activated complex of the gas-phase reaction in which SiH2Cl2 silylates IrCl3 to yield Ir(SiHCl2)Cl2 and HCl, triplet path, step 1 of 2 by ωB97X-D3(BJ) -> r_Ir–Cl (bond cleaved in the reaction) 2.23 Å, MBO(Ir–Cl) for the bond broken during the reaction 1.06, r_H–Si (bond cleaved in the reaction) 1.87 Å, MBO(H–Si) for the bond broken during the reaction 0.32, r_Ir–Si (bond formed during the reaction) 2.37 Å, Ir-Si MBO (bond formed on reaction) 0.75